Simulation summary

Formula; Symmetry; Method; Result
MnAl2B2; P4/mbm; optB86b-vdW; "mean density of states in a window of roughly ±0.2 eV centred on E_F 0.572 states/eV per atom; spin polarization ratio near the Fermi energy -24.65 %; maximum local spin moment 0.351 μ_B"
Ce3FeIn; Pm-3m; HSE06; theoretical energy gap 0.00 eV